With PBEsol on HSE06+D3(BJ) geometries, we obtain for an O dangling bond (backed by two Hf) (charge -1; 1.6 Å into the amorphous HfO2 from the interface; nearest its centre are O at 0.0 Å, Hf at 2.0 Å and Hf at 2.0 Å) in a stack of amorphous HfO2 on monolayer WSe2 (remark: atoms' shifts narrowly missed their lab check; one small model of the interface) a defect-induced initial-state Se 3d CLS of a single atom at 3.5 Å from the centre of the defect of -0.25 eV, a defect-induced initial-state O 1s CLS of a single atom at 3.6 Å from the centre of the defect of -0.18 eV, a defect-induced initial-state O 1s binding-energy shift averaged over 2 atoms 3.7 Å from the defect center of -0.33 eV, a defect-induced initial-state Se 3d CLS of a single atom at 3.9 Å from the centre of the defect of -0.12 eV, a defect-induced initial-state Hf 4f CLS of a single atom at 3.9 Å from the centre of the defect of -0.18 eV and a defect-induced initial-state O 1s binding-energy shift averaged over 2 atoms 4.0 Å from the defect center of -0.31 eV.